First-principles data

Formula & Symmetry & Method & Lowest zone-centre optic mode frequency (negative when imaginary) [cm-1] \\
\hline
V$_4$Mo$_4$Cr & #139 & MACE-MPA-0 (machine-learned potential) & 162.1 \\